Simulation summary

When monoclinic P21/c ZrO2 with uncompensated V_O on 1.56% of the O sites (in its most stable orientation for a coherent match to the (001) plane of the polar polymorph under 0% biaxial strain, Zr32O63 supercell) is calculated with PBEsol (remark: not checked against measurements), the energy relative to the polar Pca21 film is -42.0 meV per formula unit.